Simulation summary

| crystal | space group | system | method | remark | result |
|---|---|---|---|---|---|
| gold cluster (n = 2) on a bare InP(110) substrate | - | unreacted with the surface | HSE06+D3(BJ)//r2SCAN+rVV10 | the same calculation in r2SCAN+rVV10 missed its lab check | energy change on going from the flat-lying to the heaped or upright form 1.69 eV |
| cubic Sc2O3 | Ia-3 | N on O's site next to Zr on Sc's site, in its lowest form at each charge | HSE | not checked against measurements | minimum principal component of the elastic dipole tensor for q = 0 (positive = expansive) 3.0 eV; P2 (q = 0), elastic dipole tensor eigenvalue with P1 ≤ P2 ≤ P3 (positive for expansion) 3.8 eV; maximum eigenvalue of the elastic dipole tensor Pij for q = 0 (positive = expansive) 5.1 eV |
| wurtzite GaN | No. 186 | calcium incorporated on the gallium sublattice paired with indium incorporated on the gallium sublattice, charge 0, spin 1/2, about C1 symmetry | r2SCAN on HSE06 geometries | - | summed spin population Σρ(Ca) 0.04 electrons; summed spin population Σρ(Ga) -0.03 electrons; summed spin population Σρ(In) 0.00 electrons; summed spin population Σρ(N) 0.99 electrons |
| Ga dangling bond back-bonded to three N atoms near the interface of SiO2 on the polar faces of GaN | - | 0.7 Å into the GaN from interface 1, the Ga face, (0001), of GaN against SiO2, total charge 0, reaction: among the atoms of Ga-H + NH3, a step that breaks Ga-H and N-H and forms Ga-N and H-H | r2SCAN+rVV10 | one path at one site in one model; not checked against measurements | energy change of the reaction (products minus reactants) 1.22 eV |